## (1 1 2) BiCuI4 surface (P4_122, tetragonal)
DFT-r2SCAN results
E_surf: 0.16 J/m2

## Ba3PtZrSe2S4 (Cc, monoclinic)
DFT-HSE06 results
calculated direct band gap: 2.22 eV